1. the aqueous cleavage of the Si-N bond of Si(NH2)(OH)2-NHSiH3 (a cluster model of silicon nitride) by HO2⁻ (keeping its O-O bond), 3 further explicit waters, etchant at 1 mol/L, associative path: ωB97M-V/SMD//B3LYP-D4 (remark: this method missed its lab check) electronic energy of the product complex relative to the separated reactants -80.3 kJ/mol
2. the aqueous cleavage of the Si-N bond of Si(NHSiH3)(NH2)2-NH2 (a cluster model of silicon nitride) by two HF, 3 further explicit waters, etchant at 1 mol/L, its parts already together, associative path: ωB97M-V/SMD//B3LYP-D4 (remark: this method missed its lab check) electronic energy of the product complex relative to the separated reactants -211.5 kJ/mol
3. the aqueous cleavage of the Si-H bond of Si-H at a corner of a ten-atom cage cut from silicon and capped with H, as on a (111) face (a cluster model of silicon) by OH⁻ with N(CH3)4⁺, 3 further explicit waters, etchant at 1 mol/L, its parts already together, associative path: ωB97M-V/SMD//B3LYP-D4 (remark: this method missed its lab check) electronic energy of the product complex relative to the separated reactants -96.0 kJ/mol
4. cleavage of the Ge–O bond by HF in water for the Ge(OH)-OGeOH cluster model of GeO, 3 additional explicit water molecules, 1 M etchant, associative mechanism: ωB97M-V/SMD//B3LYP-D4 (remark: this method missed its lab check) electronic energy of the product complex relative to the separated reactants -83.3 kJ/mol